Crystal, Space group, Case, Theory, Remark, Result
low-cristobalite SiO2 (101) facet terminated by single silanols at 4.9/nm², -, "Hf atom (in Cl2HHf; bonded to H and 2 Cl, and to 2 O of the surface) of the adsorbed product of the step O-HfCl3* + H2 → O-HfHCl2* + HCl (earlier: HfCl4 binds at O-H and loses Cl as HCl), coverage 0.61 per nm²", r2SCAN on r2SCAN+rVV10 geometries, the product may have lower forms, "initial-state Bader charge of Hf (no core hole) 2.39 e; Bader charge on core-ionised Hf, counting the hole's positive charge 2.42 e; number of electrons gained by the adsorbate on core-hole formation from Bader analysis, which overestimates the charge transfer 0.31"
MoO2I2* → MoO2I* + I* on the Si-terminated (10-11) surface of hexagonal MoSi2, -, -, optB88-vdW//rev-vdW-DF2, this method puts whole depositions too far uphill; the surface itself rearranges, "reaction energy E_rxn, non-interacting separate adsorbates -0.57 eV"
Cl substituting for Ir at the Σ5 (310)[001] symmetric tilt grain boundary in CsCl-type IrAl, -, "substituting on the most compressed Ir site, one solute atom per 0.85 nm²", r2SCAN, not checked against measurements, "solute binding energy relative to a substitutional site in bulk IrAl, negative if bound -0.57 eV"
gaseous c-C2H4O, -, name: ethylene oxide, ωB97X-D3(BJ), -, Hirshfeld partial charge of each CH2 moiety 0.10 e; Hirshfeld charge q(O) -0.19 e
Cu at the coincidence interface of Rh(111) with bcc Ta(110), -, "one solute atom per 0.75 nm², matched at 6:5 surface cells, rotated by 19.5°, Ta strained by -0.4% and -2.4%", r2SCAN, "not checked against measurements; an idealized interface, with no sites tried inside the Ta", solute segregation energy to the lowest-energy site from a substitutional site in bulk Rh (negative if bound) -0.17 eV
bimolecular gas-phase exchange CrO2Cl2 + AlH3 → CrH(O)2Cl + AlH2Cl, -, -, ωB97X-D3(BJ), -, "Δ‡S at 298 K and 1 bar (singlet PES, referenced to separated reactants) -136.6 J/(mol K); ΔZPVE from the separated reactants to the singlet TS 6.4 kJ/mol"
monoclinic HfO2, P21/c, "vacancy of Hf, charge -3, spin 1/2, about C1 symmetry", DD-PBE0 on HSE06 geometries, this charge is never the stable one, net spin magnetization summed over all Hf sites -0.02 electrons; net spin magnetization summed over all O sites 1.02 electrons
perovskite-type CaTiO3 in which niobium replaces 1 of the titanium atoms and nitrogen replaces 1 of the oxygen atoms in 8 formula units, -, "lowest arrangement found, stress-free, space group P1", PBEsol, not checked against measurements, "lowest zone-centre optical mode frequency (40-atom cell, LO–TO splitting neglected) 73 cm^-1; frequency of the highest zone-center optical mode (40 atoms per cell, no LO/TO splitting) 901 cm^-1"
intralayer interstitial Te_i in unsupported monolayer GaTe, -, -, rev-vdW-DF2, the same atoms are lower as another defect; not checked against measurements, binding energy of the free neutral atom to the sheet (positive if bound) 1.35 eV
gadolinium- and cerium-doped Pca2_1 ZrO2 with the two dopants on 6.25% and 3.12% of the cation sites respectively and 1.56% of the O sites vacant for charge compensation, -, "stress-free, one quasi-random Zr29Gd2CeO63 cell, uniform polarization reversal with oxygen crossing the cation planes, through Pbcm", PBEsol, not checked against measurements, "polarization reversal barrier 133.1 meV per formula unit; E_reversed − E_initial (dopants fixed in place) 15.5 meV per formula unit; ferroelectric polarization Ps along c, half of the total reversal 2P_s 68.2 μC cm⁻²"
triply charged cation [In(NH3)5(H2O)]³⁺ in water, -, "octahedral, singlet", B3LYP-D4/C-PCM with no outer waters, -, largest harmonic wavenumber 3812 cm^-1
4H-silicon carbide, -, "Re substituting for Si (Re_{Si}), on the hexagonal site of Si, net spin 1 μB at charge 0 and 0 μB at charge -1", r2SCAN, -, "offset ΔQ of the potential energy curve minima for charge states 0 and -1 0.84 amu^½ Å; largest atom displacement on changing charge state, 0/-1 0.06 Å"